{"compound": "second transition state in the aqueous oxidation of the Ge-Si bond of GeH2(SiH3)-SiH3 (a cluster model of SiGe) by H2O2 with NH3", "system": "3 further explicit waters, etchant at 1 mol/L, its parts already together, multistep oxidation; at this point: Ge-Si breaks", "method": "B3LYP-D4/C-PCM", "germanium–silicon separation along the bond to the leaving group [Å]": 2.953, "modulus of the imaginary frequency ω_i [1/cm]": 66}
{"compound": "second transition state in the aqueous oxidation of the Ge-Si bond of Ge(SiH3)F2-SiH3 (a cluster model of SiGe) by H2O2", "system": "3 further explicit waters, etchant at 1 mol/L, multistep oxidation; at this point: Ge-O forms, O-O breaks and H transfer", "method": "B3LYP-D4/C-PCM", "germanium–silicon separation along the bond to the leaving group [Å]": 4.388, "modulus of the imaginary frequency ω_i [1/cm]": 429, "r(Ge–O, forming) [Å]": 2.609, "forming bond–leaving group bond angle [degrees]": 74}
{"compound": "first transition state in the aqueous cleavage of the Ge-Si bond of Ge(OSiH3)2(SiH3)-SiH3 (a cluster model of SiGe under its native oxide) by water", "system": "3 further explicit waters, in pure water, direct path with no adduct; at this point: Ge-O forms, Ge-Si breaks and H transfer", "method": "B3LYP-D4/C-PCM", "germanium–silicon separation along the bond to the leaving group [Å]": 3.575, "modulus of the imaginary frequency ω_i [1/cm]": 41, "r(Ge–O, forming) [Å]": 1.818, "forming bond–leaving group bond angle [degrees]": 68}
{"compound": "first transition state in the aqueous oxidation of the Ge-Si bond of Ge(GeH3)2(OH)-SiH3 (a cluster model of SiGe) by HO2⁻", "system": "3 further explicit waters, etchant at 1 mol/L, multistep oxidation; at this point: Si-O forms", "method": "B3LYP-D4/C-PCM", "germanium–silicon separation along the bond to the leaving group [Å]": 2.402, "modulus of the imaginary frequency ω_i [1/cm]": 32}
{"compound": "second intermediate in the aqueous oxidation of the Ge-Si bond of GeH2(SiH3)-SiH3 (a cluster model of SiGe) by H2O2 with NH3", "system": "3 further explicit waters, etchant at 1 mol/L, its parts already together, multistep oxidation; at this point: with the bond broken and nothing in its place", "method": "B3LYP-D4/C-PCM", "germanium–silicon separation along the bond to the leaving group [Å]": 4.424}
{"compound": "the second transition state in the aqueous cleavage of the Ge-Si bond of GeH2(OH)-SiH3 (a cluster model of SiGe) by HF2⁻", "system": "3 further explicit waters, etchant at 1 mol/L, direct path with no adduct; at this point: 2 H transfers", "method": "B3LYP-D4/C-PCM", "germanium–silicon separation along the bond to the leaving group [Å]": 3.868, "modulus of the imaginary frequency ω_i [1/cm]": 619}
{"compound": "first transition state in the aqueous oxidation of the Ge-Si bond of GeF3-SiH3 (a cluster model of SiGe) by peracetic acid", "system": "3 further explicit waters, etchant at 1 mol/L, multistep oxidation; at this point: Si-O forms, Ge-Si breaks and H transfer", "method": "B3LYP-D4/C-PCM", "germanium–silicon separation along the bond to the leaving group [Å]": 2.409, "modulus of the imaginary frequency ω_i [1/cm]": 34}
{"compound": "first transition state in the aqueous oxidation of the Ge-Si bond of GeH(SiH3)(OH)-SiH3 (a cluster model of SiGe) by H2O2", "system": "3 further explicit waters, etchant at 1 mol/L, multistep oxidation; at this point: Si-O forms and 2 H transfers", "method": "B3LYP-D4/C-PCM", "germanium–silicon separation along the bond to the leaving group [Å]": 2.408, "modulus of the imaginary frequency ω_i [1/cm]": 606}
{"compound": "third transition state in the aqueous oxidation of the Ge-Si bond of GeH(SiH3)2-SiH3 (a cluster model of SiGe) by HO2⁻", "system": "3 further explicit waters, etchant at 1 mol/L, multistep oxidation; at this point: Ge-O forms and O-O breaks", "method": "B3LYP-D4/C-PCM", "germanium–silicon separation along the bond to the leaving group [Å]": 5.195, "modulus of the imaginary frequency ω_i [1/cm]": 414, "r(Ge–O, forming) [Å]": 2.910, "forming bond–leaving group bond angle [degrees]": 17}
{"compound": "first transition state in the aqueous oxidation of the Ge-Si bond of GeH3-SiH3 (a cluster model of SiGe) by HO2⁻", "system": "3 further explicit waters, etchant at 1 mol/L, multistep oxidation; at this point: Si-O forms", "method": "B3LYP-D4/C-PCM", "germanium–silicon separation along the bond to the leaving group [Å]": 2.384, "modulus of the imaginary frequency ω_i [1/cm]": 55}
{"compound": "third transition state in the aqueous oxidation of the Ge-Si bond of Ge(OSiH3)3-SiH3 (a cluster model of SiGe under its native oxide) by HO2⁻", "system": "3 further explicit waters, etchant at 1 mol/L, multistep oxidation; at this point: Ge-Si breaks", "method": "B3LYP-D4/C-PCM", "germanium–silicon separation along the bond to the leaving group [Å]": 2.548, "modulus of the imaginary frequency ω_i [1/cm]": 56}
{"compound": "intermediate in the aqueous cleavage of the Ge-Si bond of GeH(OH)2-SiH3 (a cluster model of SiGe) by water", "system": "3 further explicit waters, in pure water, direct path with no adduct; at this point: with the bond broken and a new group on the center", "method": "B3LYP-D4/C-PCM", "germanium–silicon separation along the bond to the leaving group [Å]": 4.199}
{"compound": "first transition state in the aqueous oxidation of the Ge-Si bond of GeH2(SiH3)-SiH3 (a cluster model of SiGe) by HO2⁻", "system": "no further explicit waters, etchant at 1 mol/L, multistep oxidation; at this point: Si-O forms", "method": "B3LYP-D4/C-PCM", "germanium–silicon separation along the bond to the leaving group [Å]": 2.385, "modulus of the imaginary frequency ω_i [1/cm]": 41}
{"compound": "second transition state in the aqueous oxidation of the Ge-Si bond of Ge(SiH3)(OH)2-SiH3 (a cluster model of SiGe) by HO2⁻", "system": "4 further explicit waters, etchant at 1 mol/L, multistep oxidation; at this point: Ge-O forms, Ge-Si breaks, O-O breaks and H transfer", "method": "B3LYP-D4/C-PCM", "germanium–silicon separation along the bond to the leaving group [Å]": 2.750, "modulus of the imaginary frequency ω_i [1/cm]": 241, "r(Ge–O, forming) [Å]": 2.567, "forming bond–leaving group bond angle [degrees]": 38}
{"compound": "first reaction intermediate formed when the OH⁻ ion cleaves the Ge-Si bond of Ge(OH)3-SiH3 (a model cluster for SiGe) in aqueous solution", "system": "3 further explicit waters, etchant at 1 mol/L, associative path; at this point: adduct", "method": "B3LYP-D4/C-PCM", "germanium–silicon separation along the bond to the leaving group [Å]": 2.407}
{"compound": "the first transition state in the aqueous cleavage of the Ge-Si bond of Ge(SiH3)(OH)2-SiH3 (a cluster model of SiGe) by F⁻ with NH4⁺", "system": "3 further explicit waters, etchant at 1 mol/L, its parts already together, associative path; at this point: Ge-F forms", "method": "B3LYP-D4/C-PCM", "germanium–silicon separation along the bond to the leaving group [Å]": 2.404, "modulus of the imaginary frequency ω_i [1/cm]": 51, "r(Ge–F, forming) [Å]": 2.884, "forming bond–leaving group bond angle [degrees]": 83}
{"compound": "first transition state in the aqueous oxidation of the Ge-Si bond of Ge(OSiH3)(SiH3)2-SiH3 (a cluster model of SiGe under its native oxide) by H2O2", "system": "3 further explicit waters, etchant at 1 mol/L, multistep oxidation; at this point: Si-O forms and H transfer", "method": "B3LYP-D4/C-PCM", "germanium–silicon separation along the bond to the leaving group [Å]": 2.505, "modulus of the imaginary frequency ω_i [1/cm]": 417}
{"compound": "the second transition state in the aqueous cleavage of the Ge-Si bond of Ge(OSiH3)2(SiH3)-SiH3 (a cluster model of SiGe under its native oxide) by water", "system": "3 further explicit waters, in pure water, direct path with no adduct; at this point: 2 H transfers", "method": "B3LYP-D4/C-PCM", "germanium–silicon separation along the bond to the leaving group [Å]": 4.192, "modulus of the imaginary frequency ω_i [1/cm]": 811}
{"compound": "GeH(SiH3)(OH)–SiH3 in aqueous solution", "system": "initial state, bond at the dash not yet attacked", "method": "B3LYP-D4/C-PCM", "germanium–silicon separation along the bond to the leaving group [Å]": 2.402}
{"compound": "the intermediate in the aqueous oxidation of the Ge-Si bond of GeH2-Si on an edge of a ten-atom cage cut from silicon and capped with H, as on a (100) face, with Si elsewhere (a cluster model of SiGe) by HO2⁻", "system": "3 further explicit waters, etchant at 1 mol/L, multistep oxidation; at this point: with the bond whole", "method": "B3LYP-D4/C-PCM", "germanium–silicon separation along the bond to the leaving group [Å]": 2.872}
{"compound": "intermediate in the aqueous oxidation of the Ge-Si bond of Ge(OH)2F-SiH3 (a cluster model of SiGe) by peracetic acid", "system": "3 further explicit waters, etchant at 1 mol/L, multistep oxidation; at this point: adduct", "method": "B3LYP-D4/C-PCM", "germanium–silicon separation along the bond to the leaving group [Å]": 2.401}
{"compound": "the fifth transition state in the aqueous oxidation of the Ge-Si bond of GeH(OH)2-SiH3 (a cluster model of SiGe) by H2O2", "system": "3 further explicit waters, etchant at 1 mol/L, multistep oxidation; at this point: Ge-O forms, O-O breaks and 3 H transfers", "method": "B3LYP-D4/C-PCM", "germanium–silicon separation along the bond to the leaving group [Å]": 4.527, "modulus of the imaginary frequency ω_i [1/cm]": 496, "r(Ge–O, forming) [Å]": 2.505, "forming bond–leaving group bond angle [degrees]": 60}
{"compound": "second reaction intermediate (IM2) in the aqueous-phase Ge–Si scission of the SiGe model cluster GeH(OH)2-SiH3 by HF", "system": "3 further explicit waters, etchant at 1 mol/L, associative path; at this point: with the bond broken and a new group on the center", "method": "B3LYP-D4/C-PCM", "germanium–silicon separation along the bond to the leaving group [Å]": 4.287, "length of the new Ge-F bond [Å]": 1.779, "angle between the newly bound group and the leaving group at the reaction center [degrees]": 76}
{"compound": "second intermediate in the aqueous cleavage of the Ge-Si bond of Ge(OSiH3)(SiH3)2-SiH3 (a cluster model of SiGe under its native oxide) by OH⁻", "system": "3 further explicit waters, etchant at 1 mol/L, associative path; at this point: with the bond broken and a new group on the center", "method": "B3LYP-D4/C-PCM", "germanium–silicon separation along the bond to the leaving group [Å]": 4.032}
{"compound": "second transition state (TS2) on the pathway in which OH⁻ attacks GeF3-SiH3 (a cluster representing SiGe) in water and breaks its Ge–Si bond", "system": "3 further explicit waters, etchant at 1 mol/L, associative path; at this point: Ge-O forms, Ge-Si breaks and H transfer", "method": "B3LYP-D4/C-PCM", "germanium–silicon separation along the bond to the leaving group [Å]": 3.456, "modulus of the imaginary frequency ω_i [1/cm]": 212, "r(Ge–O, forming) [Å]": 1.911, "forming bond–leaving group bond angle [degrees]": 64}
{"compound": "first intermediate in the aqueous oxidation of the Ge-Si bond of Ge(SiH3)(OH)2-SiH3 (a cluster model of SiGe) by HO2⁻", "system": "no further explicit waters, etchant at 1 mol/L, multistep oxidation; at this point: with the bond whole", "method": "B3LYP-D4/C-PCM", "germanium–silicon separation along the bond to the leaving group [Å]": 2.690}
{"compound": "the second transition state in the aqueous cleavage of the Ge-Si bond of GeH(SiH3)(OH)-SiH3 (a cluster model of SiGe) by OH⁻", "system": "3 further explicit waters, etchant at 1 mol/L, associative path; at this point: Ge-Si breaks", "method": "B3LYP-D4/C-PCM", "germanium–silicon separation along the bond to the leaving group [Å]": 3.520, "modulus of the imaginary frequency ω_i [1/cm]": 32}